Calculations on a selenium vacancy (V_Se) in TlCuThSe3 [Cmcm] (8f site at (0, 0.37, 0.57)) with DD-RSH-CAM yield a trap level E_t − E_v (+2/+1) of 1.28 eV, a trap depth E_c − E_t (+2/+1) of 1.06 eV, a trap level E_t − E_v (+1/0) of 1.58 eV, a trap depth E_c − E_t (+1/0) of 0.77 eV, a trap level E_t − E_v (0/−2) of 2.21 eV and a trap depth E_c − E_t (0/−2) of 0.13 eV. With r2SCAN meta-GGA, we obtain for RuIrZn6 [Pmm2] a Ru-site field-gradient asymmetry parameter of 0.60, a V_zz(Ir) of -5.95 ×10²¹ V/m² and an Ir-site field-gradient asymmetry parameter of 0.19.